[r²SCAN on r²SCAN+rVV10 geometries] bare, unpassivated (10-10) GaN, F atom (in F5W; bonded to W; F-W 1.83 Å; one of 3 alike) of the adsorbed product of the step WF6 → WF5* + F*, surface coverage 1.01 nm⁻² (remark: the product may have lower forms): Bader atomic charge q(F) in the electronic ground state = -0.57 e, initial-state ΔBE(F 1s) range across like atoms (max − min) = 0.73 eV
[r²SCAN on r²SCAN+rVV10 geometries] bare Ta(110), F atom (bonded to 3 Ta of the surface; one of 2 alike) of reacted WF6 (split into F4W (on Ta) and 2 × F (on Ta)), coverage 0.81 per nm² (remark: other products may be lower): Bader atomic charge q(F) in the electronic ground state = -0.77 e, QTAIM charge of F in the presence of the core hole, including the hole's charge = -0.09 e, increase in the adsorbate's Bader electron population with the core hole (an overestimate of the charge transfer) = 0.40
[r²SCAN on r²SCAN+rVV10 geometries] bare, unpassivated (110) InP, F atom (bonded to P of the surface) of reacted ClF3 (split into Cl (on In and P), 2 × F (on In) and F (on P)), surface coverage 0.68 nm⁻² (remark: other products may be lower): Bader atomic charge q(F) in the electronic ground state = -0.80 e, QTAIM charge of F in the presence of the core hole, including the hole's charge = -0.04 e, increase in the adsorbate's Bader electron population with the core hole (an overestimate of the charge transfer) = 0.15
[r²SCAN on r²SCAN+rVV10 geometries] uncovered, distorted (100) face of TaN in its cubic phase, F atom (bonded to C; one of 2 alike) of intact adsorbed CHF3, surface coverage 0.65 nm⁻² (remark: the thin slab distorts; the surface is metastable, as it has a lower form; the hole is probably overscreened in this small cell): QTAIM charge of F in the presence of the core hole, including the hole's charge = -0.04 e, increase in the adsorbate's Bader electron population with the core hole (an overestimate of the charge transfer) = 0.50
[r²SCAN on r²SCAN+rVV10 geometries] bare, unpassivated (111) Cu₂O, F atom (in C5HF6O2; bonded to C; one of 6 alike) of reacted hexafluoroacetylacetone (enol) (split into C5HF6O2 (on Cu) and H (on O)), surface coverage 0.81 nm⁻² (remark: another termination may be more stable; the surface is metastable, as it has a lower form; includes a rearrangement of the slab; other products may be lower): Bader atomic charge q(F) in the electronic ground state = -0.66 e, initial-state ΔBE(F 1s) range across like atoms (max − min) = 0.16 eV
[r²SCAN] 4H-carborundum, F(C)-As(Si) associate, 4H polytype, charge 0, on the Si site with 4 C at 1.89 to 1.90 Å and the C site with 4 Si at 1.89 Å, atom: F with 2 Si at 1.63 to 1.91 Å, part of the defect: ground-state q_Bader(F) = -0.97 e
[r²SCAN on r²SCAN+rVV10 geometries] fluorinated monoclinic HfO2(001), with 7.6 bridging F per nm², F atom (bonded to Cl, and to Hf of the surface) of intact adsorbed ClF3, coverage 0.95 per nm² (remark: one of several forms of this termination; the surface is metastable, as it has a lower form; at best metastable, as a reacted form is lower; less sure, as electrons probably drifted into a level that the hole pulls down): QTAIM charge of F in the presence of the core hole, including the hole's charge = 0.03 e, increase in the adsorbate's Bader electron population with the core hole (an overestimate of the charge transfer) = 0.23
[r²SCAN] cubic scandium sesquioxide (space group #206), Mg(Sc)-F(O) associate, charge 0, on the Sc site with 6 O at 2.12 Å, atom: F with 3 Sc at 2.17 to 2.28 Å, 1 Mg at 2.20 Å and 5 O at 2.68 to 2.76 Å, part of the defect: ground-state q_Bader(F) = -0.85 e
[r²SCAN on r²SCAN+rVV10 geometries] AlN(0001), with three F for every four top Al atoms, surface F atom (bonded to Al; 0.1 Å below the adsorbate-free surface's top heavy atom; F-Al 1.66 Å; one of 3 alike) beside intact adsorbed SiMe3Cl, coverage 1.00 per nm² (remark: the slab has an unscreened polarization field; at best metastable, as a reacted form is lower; a bond of the surface opens): Bader atomic charge q(F) in the electronic ground state = -0.85 e, QTAIM charge of F in the presence of the core hole, including the hole's charge = -0.01 e, initial-state ΔBE(F 1s) range across like atoms (max − min) = 0.14 eV
[r²SCAN on r²SCAN+rVV10 geometries] clean wz-ZnO(10-10) surface, F atom (in FN; bonded to N) of reacted NF3 (split into FN (on O) and 2 × F (on Zn)), surface coverage 0.75 nm⁻² (remark: other products may be lower; less sure, as electrons probably drifted into a level that the hole pulls down): QTAIM charge of F in the presence of the core hole, including the hole's charge = 0.15 e, increase in the adsorbate's Bader electron population with the core hole (an overestimate of the charge transfer) = 0.53
[r²SCAN] Ta4N3 (space group I4/mmm), F migration by the interstitial mechanism, on the way F takes a site of N and pushes that atom out, at the highest saddle for diffusion in three dimensions, F next to 3 Ta and 3 N, host N displaced off the lattice sites: Bader charge on F = -0.82 e, fluorine atomic volume V from Bader partitioning = 7.7 Å3
[r²SCAN] HfZrO4 (space group Pc), F on O's site next to La on Zr's site, polar orthorhombic phase, Hf and Zr in alternate (001) planes, charge 0, on the O site with 2 Zr at 2.04 to 2.16 Å and 1 Hf at 2.13 Å, atom: F with 1 Hf at 2.11 Å, 1 Zr at 2.21 Å, 1 La at 2.27 Å and 4 O at 2.33 to 2.70 Å, part of the defect: ground-state q_Bader(F) = -0.80 e